{"compound": "Ba₃TeS₂", "space_group": "P-3m1", "system": "mobile electrons", "method": "r²SCAN + SOC", "Seebeck coefficient (1e+18 cm⁻³ doping, 300 K) [μV K⁻¹]": -500, "Seebeck coefficient (1e+19 cm⁻³ doping, 300 K) [μV K⁻¹]": -304, "Seebeck coefficient (1e+20 cm⁻³ doping, 300 K) [μV K⁻¹]": -128, "Seebeck coefficient (1e+21 cm⁻³ doping, 300 K) [μV K⁻¹]": -31}